Simulation summary

Formula & Symmetry & Case & Functional & Result \\
\hline
Fe2PCl & - & freestanding sheet & DFT-PBE & density of states within about 0.2 eV of the Fermi energy 0.561 states/eV per atom; spin polarization ratio near the Fermi energy -6.33 %; largest local magnetic moment (spin contribution) 2.532 μ_B \\
tetragonal RbInS2 & I-42d, #122 & at 4.5 GPa & DFT-PBEsol & electron effective mass m* 0.29 m_e \\
Al2SbAs & R3m & -1.6% biaxial strain in the (0001) plane & PET-OMat-S (machine-learned potential) & strain energy 5.241 meV per atom; mean in-plane stress σ_∥ (positive = tensile) -2.010 GPa \\
NiCr2O4 & Fd-3m & +1.5% biaxial strain in the (001) plane & rigid-ion Morse (force field) & strain energy 3.322 meV per atom; mean in-plane stress σ_∥ (positive = tensile) 3.328 GPa \\